Simulation summary

compound	space group	system	theory	cell volume per atom [Å3/atom]
LaSc$_2$NSe$_2$	P$\bar{3}$m1	-	HISS	18.9
HfTiN$_2$O	I4mm	+0.8% biaxial strain in the (110) plane	PET-OMAD-S (machine-learned potential)	15.6